Simulation summary

## trigonal ZnMg2O3 in P-3m1, trigonal, interstitial sulfur atom (S_i)
r2SCAN, against HSE06's band edges results
defect's donor level, below the conduction-band bottom: 3.19 eV
defect's acceptor level, above the valence-band top: 4.92 eV
defect's deepest level, from the nearer band edge: 1.78 eV

## BaSn2S3 in P21/m, interstitial Cu
r2SCAN+rVV10, against HSE06's band edges results
defect's donor level, below the conduction-band bottom: 0.55 eV
defect's acceptor level, above the valence-band top: 1.34 eV
defect's deepest level, from the nearer band edge: 0.55 eV

## GeAs4Se7 in P-3m1, Rh on Ge's site
a hydrogen-like model (on r2SCAN+rVV10's band mass) results
remark: a hydrogen-like estimate
defect's donor level, below the conduction-band bottom: 0.00 eV
defect's deepest level, from the nearer band edge: 0.00 eV

## Cu2In2SeS3 in C2, interstitial Cl
r2SCAN, against HSE06's band edges results
defect's donor level, below the conduction-band bottom: 0.93 eV
defect's acceptor level, above the valence-band top: 0.98 eV
defect's deepest level, from the nearer band edge: 0.16 eV